DFT results

Within DFT (r2SCAN), a neutral silicon vacancy defect (Vac_{Si}) (site 2 of 2) in ordered Ge₀.₂₅Si₀.₇₅O₂ (Cmmm) (24-atom cell) is found to have a net spin magnetic moment per cell of 3.97 Bohr magnetons and a largest on-site spin moment of 0.494 Bohr magnetons. A 2D slab of ordered Sn₀.₅Ge₀.₅Te₂ was studied in MACE-MPA-0 (machine-learned potential), where its heat of formation equals -0.02 eV atom⁻¹. In₂GaBAl₄N₈ (Cm) was studied in DFT-PBEsol, where its mean bond length at the Ga site for 4-fold coordination equals 1.973 Å and its mean bond length at the B site for 4-fold coordination equals 1.713 Å. Within DFT (r2SCAN), a neutral fluorine interstitial (Fᵢ) in ordered W₀.₅Mo₀.₅Te₁.₂₅S₀.₂₅Se₀.₅ (Cm) (24-atom cell) is found to have a calculated maximum gap around the Fermi energy of 0.733 eV and a calculated energy of the lowest unoccupied state relative to the highest occupied state of 0.000 eV. The neutral carbon self-interstitial (Cᵢ) in ZrTa₂C₃ (Pmmm) (24-atom cell) was studied in DFT (LDA), where its electronic DOS in a window of about ±0.4 eV centered on the Fermi energy equals 0.281 states/eV per atom. B2 CoAl(110) (Pm3̄m) (10.0 Å film) was studied in DFT-PBEsol, where its electronic DOS in a window of about ±0.2 eV centered on the Fermi energy equals 0.591 states/eV per atom. Within DFT-PBE, PtNiSi₂(100) (Pmn2₁) (3.5 Å film) is found to have a surface formation energy of 1.53 J m⁻². Substitutional vanadium on the titanium site in anti-CdI2-type Ti₂O (25% V) was studied in LAK, where its electronic DOS in a window of about ±0.4 eV centered on the Fermi energy equals 0.568 states/eV per atom. Within DFT (r2SCAN), substitutional copper on the magnesium site (Cu_{Mg}) in periclase (MgO) (1 in 16) is found to have a net spin magnetic moment per cell of 0.999 Bohr magnetons and a largest on-site spin moment of 0.644 Bohr magnetons. Within DFT-PBE, HfSn3C4 (P-43m) is found to have a m_e* of 0.62 m_e. Within DFT-PBEsol, B₃N₂P(112̄0) (P3m1) (5.5 Å film) is found to have a mean distance to the closest neighbouring atom of 1.512 Å, a distance between the top and bottom atomic planes of the slab of 5.686 Å and a shortest interatomic distance d_min of 1.407 Å. Measurements on SiO2 (amorphous) find an ionisation energy of 9.4 eV. Within DFT-PBE, SiO₂(010) (Cc) (4.4 Å film) is found to have an ionization energy of 8.26 eV. As measured, ZnO (P63mc) has an ionisation energy of 7.3 eV (n-type, depends on adsorbed gases). zincblende ZnO(110) (4.8 Å film) was studied in HSE06@PBE, where its ionization energy equals 7.37 eV. Within DFT-PBE, the (11-20) surface of SnGe2SeTe2 (P3m1) (6.4 Å film) (remark: doubtful: the cell's symmetry or starting geometry may have kept it from a lower structure) is found to have an ionization energy of 4.83 eV. A 2D slab of ordered InTe₀.₂₅Se₀.₂₅S₀.₅ (Cm) (2 layers) was studied in r2SCAN+D3(BJ) (remark: doubtful), where its electron affinity χ equals 4.13 eV. A neutral magnesium vacancy defect (Vac_{Mg}) in ordered Mg₀.₂₅Cd₀.₂₅Zn₀.₅Te (P4̄m2) (32-atom cell, from the pure elements) was studied in PET-OMat-S (machine-learned potential), where its E_f equals 3.17 eV. Within rev-vdW-DF2, a neutral Mo-on-Nb antisite in MoNbSe4 (P-6m2) (24-atom cell, from the pure elements) is found to have an E_f of 0.52 eV. Within BLYP, the (101) surface of Zr2Fe (I4/mcm) (4.2 Å film) is found to have an electronic DOS in a window of about ±0.2 eV centered on the Fermi energy of 1.310 states/eV per atom. FeNi₂Zn(110) (Pmmm) (6.1 Å film) was studied in DFT-PBEsol, where its electronic DOS in a window of about ±0.2 eV centered on the Fermi energy equals 0.769 states/eV per atom, its spin polarization ratio near the Fermi energy equals -45.59 % and its largest on-site spin moment equals 2.835 Bohr magnetons. Within rVV10, a 2D slab of PdPtTe₄O₁₀ (P1̄) (2 layers) is found to have an electron affinity χ of 4.08 eV. When Te (P3121) is measured, the work function is 4.7 eV (contact potential). Te(001) (Pm3̄m) (9.6 Å film) was studied in DFT-PBEsol, where its work function equals 4.54 eV. Within HSE06@PBE, thortveitite-type In₂Si₂O₇(110) (15.7 Å film) is found to have an electron affinity χ of 4.73 eV. Within DFT (LDA), a 2D slab of rhombohedral BiI₃ (1 layer) is found to have a cleaving energy of 0.14 J m⁻². Within DFT (LDA), ordered Sn₀.₂₅Si₀.₇₅(100) (P2/m) (22.8 Å film, hydrogen-capped) is found to have an electron affinity χ of 4.20 eV.